Calculated properties

When Ga₂P₂HCl (P2₁/m) is calculated with DFT-HSE06, the calculated least direct gap is 2.44 eV and the calculated band gap with spin-orbit coupling is 2.33 eV.